Simulation summary

crystal & symmetry & case & method & remark & result \\
\hline
BiLaCs2Se4 & P2/m & Pb incorporated on the Bi sublattice, 1 in 4 & BEEF-vdW & - & calculated widest gap in the density of states around EF 1.742 eV; calculated HOMO-LUMO gap 0.000 eV \\
titanite-type CaGe2O5 & C2/c & C incorporated on the Ge sublattice (6-fold site), 1 in 8 & TASK & - & calculated widest gap in the density of states around EF 3.993 eV; calculated HOMO-LUMO gap 3.993 eV \\
NpSeO5 & - & N incorporated on the O sublattice (site 3 of 3) in a sheet, 5% N & HSEsol & doubtful & calculated widest gap in the density of states around EF 2.393 eV \\
NbAlSc2O7 & Cm & neutral O vacancy (site 2 of 5), 33-atom cell & HSE06 & - & calculated widest gap in the density of states around EF 3.389 eV; calculated HOMO-LUMO gap 2.305 eV \\
Al3InAs2Sb2 & R3m & neutral Sb vacancy (site 2 of 2), 32-atom cell & HSE06 & - & calculated widest gap in the density of states around EF 0.423 eV \\
Al7P2As5 & Imm2 & - & CAM-B3LYP & - & calculated widest gap in the density of states around EF 4.789 eV; calculated HOMO-LUMO gap 4.789 eV \\
NaLiZnTe2 & P3m1 & Rb substituting for Na, 1 in 9 & vdW-DF2 & - & calculated widest gap in the density of states around EF 0.712 eV; calculated HOMO-LUMO gap 0.712 eV \\